First-principles data

MgGeN2 in R3m, +1% isotropic strain within the (10-10) plane | PBEsol on HSE06 bands + spin-orbit coupling | electron mobility at 300 K (mean over directions) 857.1 cm²/(V s) | electron mobility at 300 K (in the strained plane, on average) 811.5 cm²/(V s) | electron mobility at 300 K (normal to the strained plane) 948.4 cm²/(V s) | hole mobility at 300 K (mean over directions) 13.63 cm²/(V s) | hole mobility at 300 K (in the strained plane, on average) 4.818 cm²/(V s) | hole mobility at 300 K (normal to the strained plane) 31.26 cm²/(V s)
Sc2Mn3Ir in R-3m | DFT (r2SCAN) (remark: doubtful: it relaxed to a cell whose proportions differ from the given one's by over 8%) | bulk modulus 83 GPa
TiSiO4 in Pnc2 | DFT (PBEsol) | static dielectric constant 26 [observed: Ti0.5Si0.5O2 (alloy): static permittivity 23 (sol-gel film calcined at 600 C, 0.5 kHz to 13 MHz, approximate)]
Sc2CdSi2 in P4/mbm | MS0 | formation energy -0.6 eV per atom
NbIr3 in Pm-3m, +2% uniaxial strain along [111] | DFT (LDA) | density of states within about 0.2 eV of the Fermi level 0.418 states/eV per atom | mean Fermi velocity 5.926 10⁵ m/s
GeSiC2 in R3m, at 10 GPa | PBEsol on HSE06 bands + spin-orbit coupling (remark: doubtful) | electron mobility at 300 K (mean over directions) 997.5 cm²/(V s) | electron mobility at 300 K (in the basal plane) 884.4 cm²/(V s) | electron mobility at 300 K (along c) 1224 cm²/(V s) | hole mobility at 300 K (mean over directions) 343.8 cm²/(V s) | hole mobility at 300 K (in the basal plane) 488.8 cm²/(V s) | hole mobility at 300 K (along c) 53.71 cm²/(V s)
Sc3Cu2Al in P4/mmm | DFT (r2SCAN) | resistivity times mean free path, ρλ (along c) 18.10 10⁻¹⁶ Ω m²
WRu in R3 | DFT (r2SCAN) | volume 15 Å³ per atom
Hf2ZrVN4 in Pmmm | DFT (r2SCAN) | density of states within about 0.2 eV of the Fermi level 0.264 states/eV per atom | spin polarisation near the Fermi level -8.15 % | largest spin moment on one atom 1.950 μB
KLi2P in Fm-3m | DFT (PBEsol) | volume 18 Å³ per atom
BaPdZn2 in R-3m, in the BaCuZn2 lattice | DFT (r2SCAN) | density of states within about 0.2 eV of the Fermi level 0.606 states/eV per atom | mean Fermi velocity 4.922 10⁵ m/s | Drude plasma energy (mean over directions) 4.822 eV | Drude plasma energy (in the basal plane) 5.543 eV | Drude plasma energy (along c) 2.878 eV | resistivity times mean free path, ρλ (mean over directions) 14.39 10⁻¹⁶ Ω m²
Nb4C3N in Cmmm, in the Hf4C3N lattice | HSE03+SOC | theoretical band gap 0.0 eV